We ran r²SCAN ΔSCF on r²SCAN+rVV10 geometries on a C atom (in CH4GaO; bonded to 3 H and Ga) of the adsorbed product of the step O-GaMe2* + H2O → O-GaMe(OH)* + CH4 (earlier: GaMe3 binds at O-H and loses Me as CH4) on α-cristobalite SiO2(101) slab with single (Q3) silanols at a coverage of 4.9 nm⁻² (0.61 nm⁻² coverage) (remark: its lab check passed, but had no case like this; the product may have lower forms) and found that its EB(C 1s) (adsorbate-free surface E_vac = 0, calibrated to one experimental line) is 290.01 eV.
When a C atom (bonded to 2 H, O and C) of intact adsorbed BuOH on HfO2(-111) (monoclinic, hydroxylated, 2.3 terminal OH nm⁻² + 2.3 bridging OH nm⁻²) (0.76 nm⁻² coverage) is calculated with r²SCAN ΔSCF on r²SCAN+rVV10 geometries (remark: its lab check passed, but had no case like this), the EB(C 1s) (adsorbate-free surface E_vac = 0, calibrated to one experimental line) is 291.82 eV.
We ran RPBE ΔSCF on r²SCAN+rVV10 geometries on a C atom (bonded to 3 F and C; C-F 1.33 to 1.39 Å, C-C 1.50 Å) of intact adsorbed hexafluoroacetylacetone (enol) on pristine tungsten (110) substrate (0.88 nm⁻² coverage) (remark: its lab check passed, but had no case like this) and found that its carbon 1s electron binding energy below the Fermi level after calibration against a single experimental peak is 291.43 eV.
When a C atom (in C2H4; bonded to 2 H and C, and to Si of the surface; one of 2 alike) of reacted C2H4 (inserted into a surface Si-Si bond) on Si(100)-(2×1), with one Cl on each dimer atom (coverage 0.85 per nm²) is calculated with HSE06 ΔSCF on r²SCAN+rVV10 geometries (remark: other products may be lower), the EB(C 1s) (adsorbate-free surface E_vac = 0, calibrated to one experimental line) is 289.57 eV.
When a C atom (in C6H18N3Ti; bonded to 3 H and N; C-N 1.46 Å; one of 5 alike) of the adsorbed product of the step Ti(NMe2)4 → Ti(NMe2)3* + NMe2* on pristine molybdenum (110) substrate (0.89 nm⁻² coverage) is calculated with PBEsol ΔSCF on r²SCAN+rVV10 geometries (remark: its lab check passed, but had no case like this; the product may have lower forms), the carbon 1s electron binding energy below the Fermi level after calibration against a single experimental peak is 285.55 eV.
When a C atom (in C2H3; bonded to 2 H and C, and to Ru of the surface) of reacted C2H2 (turned into C2H3 (with H from the slab, on Ru)) on H-covered Ru(0001) (θ = 1 ML, fcc sites) (0.99 nm⁻² coverage) is calculated with r²SCAN ΔSCF on r²SCAN+rVV10 geometries (remark: other products may be lower), the carbon 1s electron binding energy below the Fermi level after calibration against a single experimental peak is 283.63 eV.
We ran r²SCAN ΔSCF on r²SCAN+rVV10 geometries on a C atom (bonded to O and Co) of intact adsorbed CoCp(CO)2 on pristine TiN(100) (0.86 nm⁻² coverage) (remark: its lab check passed, but had no case like this; partly dissociated, with a bond stretched by over 18%) and found that its carbon 1s electron binding energy below the Fermi level after calibration against a single experimental peak is 286.10 eV.
When a C atom (bonded to H and 2 C) of intact adsorbed thiophene on bare, unpassivated (0001) surface of the α polymorph of Al2O3 (0.73 nm⁻² coverage) is calculated with HSE06 ΔSCF on r²SCAN+rVV10 geometries (remark: its lab check passed, but had no case like this), the EB(C 1s) (adsorbate-free surface E_vac = 0, calibrated to one experimental line) is 290.60 eV.
When a C atom (in CO; bonded to O, and to N and Si of the surface) of reacted CO (inserted into a surface Si-N bond) on amorphous Si3N4 with NH2 and NH surface densities of 4.3 and 4.3 nm⁻², respectively (0.86 nm⁻² coverage) is calculated with r²SCAN ΔSCF on r²SCAN+rVV10 geometries (remark: its lab check passed, but had no case like this; one small patch, and a learned potential made the glass; the surface is metastable, as it has a lower form; other products may be lower; less sure, as electrons probably drifted into a level that the hole pulls down), the EB(C 1s) (adsorbate-free surface E_vac = 0, calibrated to one experimental line) is 290.54 eV.
We ran HSE06 ΔSCF on r²SCAN+rVV10 geometries on a C atom (bonded to H, 2 C and Ir; C-C 1.42 to 1.43 Å, C-Ir 2.27 Å; one of 2 alike) of gaseous (1,3-cyclohexadiene)(methylcyclopentadienyl)iridium (Ir(MeCp)(chd)) (isolated molecule) (remark: its lab check passed, but lacked some of these elements) and found that its binding energy Eb of the carbon 1s level with respect to the vacuum level on a scale anchored to one measured peak is 290.16 eV and its carbon 1s core-electron binding energy shift (ΔCEBE) from C bonded to 4 H in gaseous CH4 is -0.68 eV.
When a C atom (bonded to H and 2 C; one of 3 alike) of intact adsorbed pyridine on clean Si0.5Ge0.5(100)-p(2×2) with buckled dimers (0.82 nm⁻² coverage) is calculated with PBEsol ΔSCF on r²SCAN+rVV10 geometries (remark: one random arrangement of the alloy; less sure, as electrons probably drifted into a level that the hole pulls down), the EB(C 1s) (adsorbate-free surface E_vac = 0, calibrated to one experimental line) is 290.34 eV.
When a C atom (in C2H5; bonded to 3 H and C, and to Ru of the surface) of reacted ZnEt2 (split into C2H5Zn (on Ru) and C2H5 (on Ru)) on pristine RuAl(110) (1.00 nm⁻² coverage) is calculated with PBEsol ΔSCF on r²SCAN+rVV10 geometries (remark: its lab check passed, but had no case like this; other products may be lower), the carbon 1s electron binding energy below the Fermi level after calibration against a single experimental peak is 285.13 eV.
When a C atom (bonded to H and 2 C, and to Ga of the surface) of intact adsorbed MgCp2 on bare a-InGaZnO4 (0.86 nm⁻² coverage) is calculated with r²SCAN ΔSCF on r²SCAN+rVV10 geometries (remark: its lab check passed, but had no case like this; one small patch, and a learned potential made the glass; partly dissociated, with a bond stretched by over 18%; at best metastable, as a reacted form is lower), the EB(C 1s) (adsorbate-free surface E_vac = 0, calibrated to one experimental line) is 289.41 eV.
When a C atom (bonded to H and 2 C; C-C 1.35 to 1.50 Å) of gaseous 1-methylcyclopentadiene (MeCpH) (molecule in isolation) is calculated with RPBE ΔSCF on r²SCAN+rVV10 geometries, the binding energy Eb of the carbon 1s level with respect to the vacuum level on a scale anchored to one measured peak is 289.68 eV and the carbon 1s core-electron binding energy shift (ΔCEBE) from C bonded to 4 H in gaseous CH4 is -1.16 eV.
We ran r²SCAN ΔSCF on r²SCAN+rVV10 geometries on a C atom (bonded to 3 F and C) of intact adsorbed CF3COOH on pristine rhodium (111) substrate (1.01 nm⁻² coverage) (remark: its lab check passed, but had no case like this) and found that its carbon 1s electron binding energy below the Fermi level after calibration against a single experimental peak is 291.04 eV.
When a C atom (in a molecule with no bond to the surface; bonded to 2 H and 2 C; one of 2 alike) of intact adsorbed Ru(EtCp)2 on pristine NiAl(110) (1.08 nm⁻² coverage) is calculated with PBEsol ΔSCF on r²SCAN+rVV10 geometries (remark: its lab check passed, but had no case like this; the hole is probably overscreened in this small cell), the carbon 1s electron binding energy below the Fermi level after calibration against a single experimental peak is 285.28 eV.